First-principles data

Crystal; Symmetry; System; Method; Volume [Å^3/atom]
CuBaSb; P63/mmc, hexagonal; +0.5% biaxial strain in the (10-10) plane; CHGNet 0.3.0+D3(BJ) (machine-learned potential); 28.1